1. cyclo[C(CHCH)CHCHCHCHCH]_ad + O_ad → cyclo[C(CHC)CHCHCHCHCH]_ad + OH_ad on the (10-15) surface of Ru: optB88-vdW//rev-vdW-DF2 (remark: the same calculation in rev-vdW-DF2 missed its lab check) activation barrier from the separately adsorbed reactants 1.27 eV
2. boron-assisted abstraction MoO2Cl2* + B* → MoO2Cl* + BCl* on Mo(110) precovered with 23.2 B per nm², 1.12 nm² of surface per periodic cell: RPBE//rev-vdW-DF2 (remark: the barrier may be far too high, as the path may not begin at the reactant's lowest pose) activation barrier from the separately adsorbed reactants 1.87 eV